First-principles data

When CH3CH2I* → CH2CH2I* + H* on Cp-precovered Rh(111) (1.9 Cp/nm²) (simulation cell of 1.57 nm² in the surface plane) is calculated with harmonic transition-state theory on r²SCAN+rVV10//rev-vdW-DF2 (remark: the same calculation in rev-vdW-DF2 missed its lab check on clean surfaces' barriers; an adsorbed state may be short-lived; only an estimate, as no saddle converged; the slab's lower magnetic state isn't used; further bonds break past the saddle), the log10 of the site-normalized backward rate constant in s⁻¹ at unit coverages, 300 °C is 7.5. When an O atom (neighbours Ga at 1.80 Å (which has 3 O), Ga at 1.86 Å (4 O), Zn at 1.99 Å (4 O); 2.76 Å from the defect) at an O vacancy (charge +2; the missing O was bonded to 2 Ga and 1 Zn; nearest metals Ga at 2.1 Å, Zn at 2.6 Å, Zn at 3.0 Å, Ga at 3.3 Å and Zn at 3.4 Å) in gallium zinc oxide (amorphous, 1 Ga per 5 Zn) (broadened by 1 eV, energy scale aligned to the experimental peak of ZnO) is calculated with r²SCAN with half a core hole (remark: such values missed their lab check; a learned potential made the glass), the photon energy at which the O K-edge absorption cross section first reaches 0.25 Mb is 531.87 eV, the center of mass of the O K-edge XAS spectrum between 528 and 548 eV is 539.26 eV, the O K-edge XAS peak position (1st of 2 peaks) is 533.0 eV and the photon energy of O K-edge absorption peak 2 of 2 is 538.7 eV. When a substitutional Pd impurity at the Hf site (Pd_Hf) in monoclinic HfO2 (#14) (charge -1, spin 1/2, about C1 symmetry, nucleus: Pd with 6 O at 1.97 to 2.24 Å, part of the defect and with the most spin) is calculated with HSE06, the atomic spin population (Voronoi partitioning) is 0.664 electrons, the s-orbital spin population in the atom's PAW sphere is 0.002 electrons, the site-projected net spin of p character (PAW sphere) is -0.001 electrons and the d contribution to the site's PAW-sphere spin magnetisation is 0.656 electrons. We ran ωB97M-V/C-PCM//B3LYP-D4 on Si-B bond cleavage of the [SiH2(OH)-BH3]⁻ cluster (model of Si:B) by NH2O⁻ (aq) (microsolvated by 3 additional H2O, c(etchant) = 1 mol/L, direct path without an adduct) (remark: this method missed its lab check; continuum solvation is poor at so high a charge) and found that its activation free energy at 25 °C (largest rise from the reactants or any earlier minimum) is 131.2 kJ mol⁻¹ and its log10 of the pseudo-first-order Eyring rate constant per bond in s⁻¹ at 25 °C and 1 mol/L etchant is -10.2. When Sn at the coincidence interface of Rh(111) with cubic (3C) SiC(111) terminated by Si (areal solute density 1/0.75 nm⁻², commensurate 4:3 surface cells, θ = 30°, ε(SiC) = 0.7%, 0.7%) is calculated with r2SCAN (remark: this method missed its lab check; an idealized interface, with no sites tried inside the SiC; the conductor would break within itself first; includes a transfer of charge that parted faces wouldn't have), the ΔW_sep per solute atom (Rice-Wang), solute on the SiC fracture surface, negative for embrittlement is -0.54 eV and the change in interfacial work of separation ΔW_sep per area, solute on the SiC side after fracture is -0.12 J/m². We ran RPBE ΔSCF on r²SCAN+rVV10 geometries on a surface Ru atom (bonded to 9 Ru, and to C of the adsorbate; 1.2 Å below the adsorbate-free surface's top heavy atom) beside the adsorbed product of the step InMe3 → InMe2* + Me* on Ru(0001)-p(2×2)-O (θ = 1/4, hcp sites) (coverage = 0.99/nm2) (remark: its lab check passed, but had no case like this; the product may have lower forms) and found that its Ru 3d5/2 BE (vs. EF, one-point calibration to experiment) is 279.66 eV and its Ru 3d5/2 CLS relative to the substrate component is -0.34 eV. We ran DD-PBE0 on HSE06 geometries on a substitutional Tc impurity at the Zr site (Tc_Zr) in m-ZrO2 (charge -1, spin 1, about C1 symmetry, nucleus: Zr with 7 O at 2.05 to 2.27 Å, 3.18 Å from the atom with the most spin) (remark: hardly checked against measurements for such a metal; the isotropic part is numerically unsure by about 3 MHz; the isotropic part lacks core polarization) and found that its isotropic ⁹¹Zr HFCC is -6.67 MHz. We ran PBE0-D3(BJ)/SMD//B3LYP-D4 with 12 explicit outer waters on the formation of neutral [Y(C6H5O7)(H2O)5] and H⁺ from the [Y(C6H6O7)(H2O)5]⁺ cation in water (ligand, in any protonation state: citrate) (remark: the same calculation in ωB97M-V/SMD missed its lab check; the method's mean absolute error on like measurements is 2.2 log units) and found that its pK_a at 25 °C is 3.7. We ran LDA on Ti-site co-substituted CaTiO3 perovskite (1 Mg + 1 W, 8-f.u. cell) (zero-stress geometry in P1, lowest-energy atomic arrangement found, axes chosen so that apc ≤ bpc ≤ cpc) (remark: not checked against measurements) and found that its a-axis length is 3.769 angstrom, its cell parameter along the b axis is 3.787 angstrom, its length of lattice vector c is 3.790 angstrom, its V_cell/Z is 54.09 Å³, its average bond angle at anions shared by neighboring octahedra is 152.1 ° and its max. cell-angle deviation from 90° is 1.4 °. We ran r2SCAN on the Al–H complex (Al_Ge–H_i) in hexagonal GeO2 (charge 0, C1 symmetry, local vibrational mode: the 6th highest of 6, in a phonon gap) (remark: its lab check passed, but had no case like this; may lie within the host's longitudinal optical band) and found that its harmonic frequency ω is 345 cm⁻¹. We ran harmonic transition-state theory on r²SCAN+rVV10//rev-vdW-DF2 on the elementary step Al(N(CH3)2)3Cl(ads) → Al(N(CH3)2)2Cl(ads) + N(CH3)2(ads) on ZrAl3(110) (D0₂₃ structure, Al termination) (remark: the same calculation in rev-vdW-DF2 missed its lab check on barriers) and found that its decadic logarithm of the forward rate coefficient in s⁻¹ at 200 °C is 9.0, its decadic logarithm of the forward rate coefficient in s⁻¹ at 300 °C is 9.7, its decadic logarithm of the forward rate coefficient in s⁻¹ at 400 °C is 10.1 and its log10 of the site-normalized backward rate constant in s⁻¹ at unit coverages, 300 °C is -2.4. We ran transition-state theory with Eckart tunneling on PBE0-D3(BJ)//ωB97X-D3(BJ) on the oxidative addition Ir(CH2CHCH2)(CO)3(g) + CH3CH2I(g) → Ir(CH2CHCH2)(C2H5)I(CO)3(g) (remark: the same calculation in ωB97M-V missed its lab check on rates; may be far slower at low pressure; backside and radical paths weren't searched) and found that its log10 k at 100 °C (high-pressure limit, k in cm³ molecule⁻¹ s⁻¹) is -37.9, its log10 k at 200 °C (high-pressure limit, k in cm³ molecule⁻¹ s⁻¹) is -33.0, its log10 k at 300 °C (high-pressure limit, k in cm³ molecule⁻¹ s⁻¹) is -29.9 and its log10 k at 400 °C (high-pressure limit, k in cm³ molecule⁻¹ s⁻¹) is -27.6. When the reaction O-AlCl2* + H2O2 → O-AlCl(OOH)* + HCl (co-reactant's ligand exchange; following O-H* + AlCl3 → O-AlCl2* + HCl; the grafted Al is bonded to one O and one OH of the surface) on SiO2(101) (α-cristobalite, 4.9 single silanols/nm²) (periodic cell with a 1.63 nm² cross section) is calculated with transition-state theory on rev-vdW-DF2//r²SCAN+rVV10 (remark: r2SCAN+rVV10 missed its lab check on barriers; a higher saddle may lie on the way), the log_10 r for barrier crossing from the gas phase (r in s⁻¹ per unoccupied site, p = 1 Torr, T = 200 °C) is -1.7, the log_10 r for barrier crossing from the gas phase (r in s⁻¹ per unoccupied site, p = 1 Torr, T = 300 °C) is -1.2, the log_10 r for barrier crossing from the gas phase (r in s⁻¹ per unoccupied site, p = 1 Torr, T = 400 °C) is -0.8, the decadic logarithm of the unimolecular rate constant (s⁻¹) for reaction of the adsorbed complex at 100 °C is -3.1, the decadic logarithm of the unimolecular rate constant (s⁻¹) for reaction of the adsorbed complex at 200 °C is 0.2 and the decadic logarithm of the unimolecular rate constant (s⁻¹) for reaction of the adsorbed complex at 300 °C is 2.3. When mercury-doped GaAs (F-43m) with a dopant concentration of 6.9×10²⁰ atoms/cm³ (3.12% of the gallium replaced) (regularly spaced neutral dopants, constrained to the pristine r2SCAN cell, no SO coupling) is calculated with TASK on r²SCAN geometries (remark: not checked against measurements), the Ec(L) − E_CBM in the undoped host is 0.337 eV and the doping-induced change in the conduction valley offset EL − Ec is 0.020 eV. When Al on Ga's site next to Li on Zn's site in InGaZnO4 (P2/m) (with its cations ordered, net spin 1 μB at charge 0 and 0 μB at charge -1) is calculated with HISS + one-dimensional multiphonon theory with HSE06 coupling (remark: the pair isn't bound at some charges; such values missed their lab check badly, and real capture can be far faster), the direct multiphonon electron capture cross-section at 300 K, charge state 0 is 2.2e-21 cm². We ran r²SCAN on HSE06 geometries on the Si–Zn complex (Si_In–Zn_In) in bixbyite In2O3 (#206) (charge +1, spin 1/2, on the In site with 6 O at a mean 2.19 Å and the In site with 6 O at a mean 2.19 Å, about C1 symmetry, nucleus: O with 1 Si at 1.65 Å and 1 In at 2.33 Å, 2.23 Å from the atom with the most spin) (remark: a lower, rearranged state exists; in a test radical the isotropic part was over 25% off the all-electron value) and found that its Fermi contact hyperfine coupling a_iso of ¹⁷O is -67.2 MHz and its axial component of the ¹⁷O hyperfine tensor, (A∥ − A_iso)/2 is -67.4 MHz.